Formula	Case	Method	Remark	Result
amorphous InGaZnO$_4$ with a low mass density of 5.53 g cm⁻³	O atom (bonded to 4 In at 2.12 to 2.45 Å), pristine structure from quench run 6	DFT (r2SCAN)	such values missed their lab check; a learned potential made the glass	¹⁷O C_Q 3.38 MHz; EFG asymmetry parameter η 0.66
amorphous In-Ga-Zn oxide (In:Ga:Zn = 4:2:3)	O atom (bonded to 2 In, 1 Ga and 1 Zn; 2.78 Å from the defect) at interstitial H (charge +1; as a hydroxyl; nearest metals Zn at 2.3 Å, In at 2.4 Å, Ga at 2.5 Å, Zn at 2.7 Å and In at 3.0 Å)	HSE06 on r2SCAN geometries	such values missed their lab check; a learned potential made the glass; includes a lasting rearrangement of the glass	¹⁷O C_Q -2.55 MHz
amorphous InGaZnO_x (In/Ga/Zn molar ratio 3/1/2)	O atom (bonded to 2 In and 1 Ga; 2.90 Å from the defect) at an O vacancy holding two H (charge 0; as two H on metals; the missing O was bonded to 4 In; nearest metals In at 1.9 Å, In at 2.2 Å, In at 2.4 Å, In at 2.4 Å and Ga at 3.4 Å)	DFT (r2SCAN)	such values missed their lab check; a learned potential made the glass	¹⁷O C_Q 5.14 MHz; EFG asymmetry parameter η 0.58
amorphous InGaZnO_x (In/Ga/Zn molar ratio 5/1/3)	O atom (bonded to 2 In and 2 Zn at 1.89 to 2.29 Å), pristine structure from quench run 4	r2SCAN with semicore states	such values missed their lab check; a learned potential made the glass	¹⁷O C_Q 1.86 MHz
amorphous In-Ga-O with In:Ga = 1:1	O atom (bonded to 2 In and 1 Ga at 1.80 to 2.13 Å), pristine structure from quench run 4	LAK on r2SCAN geometries	such values missed their lab check; a learned potential made the glass	¹⁷O C_Q 5.11 MHz
amorphous InGaZnO_x (In/Ga/Zn molar ratio 2/1/2)	O atom (bonded to 2 In, 1 Ga and 1 Zn; 3.52 Å from the defect) at an O vacancy holding one H (charge +1; as H on metal; the missing O was bonded to 2 In and 2 Zn; nearest metals In at 2.1 Å, In at 2.3 Å, Zn at 2.5 Å, Zn at 3.1 Å and In at 3.7 Å)	DFT (r2SCAN)	such values missed their lab check; a learned potential made the glass	¹⁷O C_Q 0.92 MHz; EFG asymmetry parameter η 0.22
amorphous In-Zn-O with In:Zn = 1:2	O atom (bonded to 1 In and 2 Zn; 2.60 Å from the defect) at interstitial H (charge -1; as H on metal; nearest metals Zn at 1.6 Å, In at 1.9 Å, Zn at 2.7 Å, Zn at 2.8 Å and Zn at 2.8 Å)	DFT (r2SCAN)	such values missed their lab check; a learned potential made the glass; the structure isn't a minimum in HSE06; usually not the lowest form at this charge	¹⁷O C_Q 3.33 MHz; EFG asymmetry parameter η 0.30
amorphous In-Ga-Zn oxide (In:Ga:Zn = 1:1:2)	O atom (bonded to 1 In and 2 Zn; 2.73 Å from the defect) at interstitial H (charge -1; as H on metal; nearest metals Ga at 1.6 Å, Zn at 2.1 Å, Ga at 2.6 Å, Zn at 2.7 Å and Ga at 3.1 Å)	HSE06 on r2SCAN geometries	such values missed their lab check; a learned potential made the glass; usually not the lowest form at this charge	¹⁷O C_Q 5.34 MHz
amorphous In-Ga-O with In:Ga = 3:1	O atom (bonded to 2 In and 1 Ga; 3.12 Å from the defect) at interstitial H (charge +1; as a hydroxyl; nearest metals In at 2.8 Å, Ga at 2.9 Å, In at 2.9 Å, In at 3.1 Å and In at 3.1 Å)	DFT (r2SCAN)	such values missed their lab check; a learned potential made the glass; includes a lasting rearrangement of the glass; the sign means little, as η is near 1	¹⁷O C_Q 4.73 MHz; EFG asymmetry parameter η 0.90
amorphous InGaZnO_x (In/Ga/Zn molar ratio 1/2/1)	O atom (bonded to 1 In, 1 Ga and 1 Zn at 1.82 to 2.12 Å), pristine structure from quench run 1	LAK on r2SCAN geometries	such values missed their lab check; a learned potential made the glass	¹⁷O C_Q 4.30 MHz
amorphous In-Ga-O with In:Ga = 1:2	O atom (bonded to 1 In and 2 Ga; 3.01 Å from the defect) at interstitial H (charge -1; as H on metal; nearest metals Ga at 1.5 Å, Ga at 2.1 Å, In at 2.8 Å, Ga at 2.8 Å and In at 2.9 Å)	HSE06 on r2SCAN geometries	such values missed their lab check; a learned potential made the glass; usually not the lowest form at this charge	¹⁷O C_Q 5.44 MHz
amorphous In-Ga-Zn oxide (In:Ga:Zn = 10:1:1)	O atom (bonded to 4 In; 3.04 Å from the defect) at an O vacancy (charge 0; the missing O was bonded to 3 In; nearest metals In at 1.8 Å, In at 2.3 Å, In at 2.3 Å, In at 3.1 Å and In at 3.6 Å)	DFT (r2SCAN)	such values missed their lab check; a learned potential made the glass; it may ionize in a larger cell	¹⁷O C_Q 3.49 MHz; EFG asymmetry parameter η 0.64
amorphous In-Zn-O with In:Zn = 1:3	O atom (bonded to 1 In and 3 Zn; 2.87 Å from the defect) at an O vacancy (charge +2; the missing O was bonded to 2 In and 2 Zn; nearest metals In at 2.1 Å, Zn at 2.6 Å, Zn at 2.6 Å, In at 2.7 Å and Zn at 3.2 Å)	HSE06 on r2SCAN geometries	such values missed their lab check; a learned potential made the glass; includes a lasting rearrangement of the glass; the sign means little, as η is near 1	¹⁷O C_Q -2.23 MHz
amorphous InGaZnO_x (In/Ga/Zn molar ratio 3/2/1)	O atom (bonded to 2 Ga at 1.81 to 1.83 Å), pristine structure from quench run 1	DFT (r2SCAN)	such values missed their lab check; a learned potential made the glass	¹⁷O C_Q 4.89 MHz; EFG asymmetry parameter η 0.35
amorphous InGaZnO_x (In/Ga/Zn molar ratio 2/2/1)	O atom (bonded to 1 In and 2 Ga; 2.58 Å from the defect) at interstitial H (charge -1; as H on metal; nearest metals In at 1.9 Å, In at 2.0 Å, Ga at 2.6 Å, Ga at 3.1 Å and In at 3.1 Å)	LAK on r2SCAN geometries	such values missed their lab check; a learned potential made the glass; usually not the lowest form at this charge	¹⁷O C_Q 5.46 MHz
amorphous InGaZnO_x (In/Ga/Zn molar ratio 5/1/6)	O atom (bonded to 4 In; 3.45 Å from the defect) at interstitial H (charge +1; as a hydroxyl; nearest metals Zn at 2.6 Å, Ga at 2.7 Å, Zn at 2.8 Å, Zn at 2.8 Å and In at 2.9 Å)	HSE06 on r2SCAN geometries	such values missed their lab check; a learned potential made the glass	¹⁷O C_Q -1.69 MHz